Formula & Symmetry & System & measured & Functional & Result \\
\hline
beta-Si3N4 & P63/m & - & Si3N4 (amorphous): band gap 5.0 eV (approximate value) & HSE06+SOC & computed width of the largest electronic gap close to E$_{F}$ 5.849 eV; computed energy separation between the highest filled and lowest empty states 5.849 eV \\
TiTa$_{4}$W$_{5}$ & P4/mmm & (110) slab, 9.0-Å-thick slab & - & PET-OMAD-S (machine-learned potential) & E$_{surf}$ 2.95 J m⁻² \\